{"compound": "TlCd₂SbO₆", "space_group": "R3", "method": "r²SCAN shifted to the HSE06 gap", "calculated absorption onset energy minus bandgap [eV]": 0.71, "lowest photon energy with direct absorption coefficient α_dir ≥ 10 μm⁻¹ [eV]": 2.95, "589 nm absorption coefficient due to k-conserving transitions [per μm]": 0.75, "η_max of an ideal 0.5 μm thick solar cell (direct transitions only) [%]": 16.1}